First-principles data

dried non-crystalline SiO$_2$ with strained, surface-exposed Si and free OH at an areal density of 1.4 nm⁻², reacted ClF3 (split into ClFO (with O from the slab, with no bond to the surface) and 2 × F (on Si)), coverage 0.69 per nm²
functional: r2SCAN on r2SCAN+rVV10 geometries
remark: one small patch, and a learned potential made the glass; the surface is metastable, as it has a lower form; other products may be lower
adsorbate-induced vacuum level shift relative to the adsorbate-free surface: -0.26 eV